Calculations on the tetragonal MgLa3Y2(101) surface (space group No. 123) (10.6 Å thick film) with TASK yield a density of states within about 0.2 eV of the Fermi level of 1.126 states/eV per atom.